Calculated properties

r2SCAN+rVV10 run on ordered AgGaSe1.5S0.5 in C2, #5 finished: shear modulus = 19 GPa, Young's modulus = 50 GPa
r2SCAN+rVV10 run on Y3SbTe2 in Immm, #71 finished: bulk modulus = 66 GPa